Crystal & Space group & System & Theory & Remark & E_form [eV] \\
\hline
ordered In0.125Ga0.875Sb & Pmm2 & point defect V_Sb (q = 0) (site 6 of 6), 32-atom cell, from the pure elements & r²SCAN+D3(BJ) & - & 3.31 \\
Ba2Pd4AuSb3 & P-4m2 & neutral Sb vacancy (5-fold site), 30-atom cell, from the pure elements & HSE06 hybrid DFT & doubtful: it includes the strain energy of another functional's geometry & 2.19 \\
silver copper phosphide (AgCu5P) & P4/mmm & point defect Ag_Cu (q = 0) (12-fold site), 28-atom cell, from the pure elements & DFT (PBEsol) & - & 0.12 \\
ZnTiNb2O8 & P2 & neutral O vacancy (site 3 of 4), 24-atom cell, from the pure elements & WC & doubtful: it includes the strain energy of another functional's geometry & 5.73 \\
Ti4RhCo & P4/mmm & neutral Co-on-Ti antisite (next to 4 Co, 1 Rh and 9 Ti), 24-atom cell, from the pure elements & DFT-LDA & doubtful: it includes the strain energy of another functional's geometry & 1.17 \\
CaAgRhH6 & F-43m & neutral H vacancy, 72-atom cell, from the pure elements & PET-OMat-S (machine-learned potential) & - & 0.68 \\
yttrium gallium selenide (YGaSe2) & R-3m & point defect Se_Ga (q = 0), 28-atom cell, from the pure elements & r2SCAN meta-GGA & - & 2.51 \\
Sr-Mg-Zn compound Sr3Mg9Zn2 & Immm & point defect V_Sr (q = 0) (17-fold site), 42-atom cell, from the pure elements & SevenNet-0 (machine-learned potential) & - & 1.57 \\